[PET-OMat-S (machine-learned potential)] B2CoFe3 (space group Fmm2) (remark: without LO-TO splitting): highest zone-center phonon = 541 cm-1
[r²SCAN] IrCu3Al8 (space group C2) (remark: doubtful: it includes the strain energy of another functional's geometry): formation energy = -0.30 eV/atom